{"compound": "trigonal FeMoCl₆", "space_group": "P-31m", "method": "r2SCAN+U+rVV10", "formation energy [eV/atom]": -1.14}
{"compound": "tetragonal SrIr₂As₂", "space_group": "I4/mmm", "method": "r²SCAN", "formation energy [eV/atom]": -0.70}
{"compound": "MnFeGa2", "space_group": "P4/mmm", "method": "r²SCAN", "formation energy [eV/atom]": -0.16}
{"compound": "tetragonal YGa₃N₄", "space_group": "I-42m", "method": "r²SCAN", "formation energy [eV/atom]": -0.79}
{"compound": "tetragonal Nb₁₅Al₃Sn₂", "space_group": "P-4m2", "method": "r²SCAN", "formation energy [eV/atom]": -0.22}
{"compound": "trigonal YZn₃GaBi₄", "space_group": "P3m1", "method": "r2SCAN+rVV10", "formation energy [eV/atom]": -0.12}
{"compound": "ScRu2Si2", "space_group": "I4/mmm", "method": "r²SCAN", "formation energy [eV/atom]": -0.85}
{"compound": "tetragonal Ti₂RuO₆", "space_group": "I4₁/amd", "method": "r²SCAN", "formation energy [eV/atom]": -2.51}
{"compound": "rhombohedral Cu₅(BO₃)Se", "space_group": "R32", "method": "r2SCAN+rVV10", "formation energy [eV/atom]": -0.68}
{"compound": "triclinic Ag₄NiTe₄", "space_group": "P-1", "method": "r2SCAN+rVV10", "formation energy [eV/atom]": -0.09}
{"compound": "monoclinic BaSr₃Fe₆O₁₂Te₂", "space_group": "C2/m", "method": "r²SCAN", "formation energy [eV/atom]": -2.06}
{"compound": "trigonal Mg₃ScN₃", "space_group": "P3₁", "method": "r²SCAN", "formation energy [eV/atom]": -1.06}
{"compound": "orthorhombic Be₇Si₂O₁₁", "space_group": "Pna2₁", "method": "r²SCAN", "formation energy [eV/atom]": -2.94}
{"compound": "Cs12Ba6MnMo11O48", "space_group": "P1", "method": "r2SCAN+U", "formation energy [eV/atom]": -2.37}
{"compound": "monoclinic CuAu₂GeP₂", "space_group": "Pc", "method": "r2SCAN+rVV10", "formation energy [eV/atom]": -0.06}
{"compound": "monoclinic ZnAl₂B₂ON₄", "space_group": "P2₁", "method": "r²SCAN", "formation energy [eV/atom]": -1.49}
{"compound": "cubic Mo₃Ge₂", "space_group": "P4₁32", "method": "r²SCAN", "formation energy [eV/atom]": 0.31}
{"compound": "tetragonal Nb₃C₃Sb", "space_group": "P4/mmm", "method": "r²SCAN", "formation energy [eV/atom]": -0.38}
{"compound": "monoclinic Ta₅Ge", "space_group": "P2₁/m", "method": "r²SCAN", "formation energy [eV/atom]": -0.21}
{"compound": "orthorhombic Pt₉Si", "space_group": "Pmma", "method": "r²SCAN", "formation energy [eV/atom]": -0.14}
{"compound": "In2SiO3", "space_group": "Pnma", "method": "r²SCAN", "formation energy [eV/atom]": -1.97}
{"compound": "tetragonal HfV₂Co", "space_group": "P4mm", "method": "r²SCAN", "formation energy [eV/atom]": -0.15}
{"compound": "HfP2Se7", "space_group": "P1", "method": "r2SCAN+rVV10", "formation energy [eV/atom]": -0.47}
{"compound": "monoclinic Ba₃Sn₃N₄", "space_group": "P2₁/c", "method": "r²SCAN", "formation energy [eV/atom]": -0.57}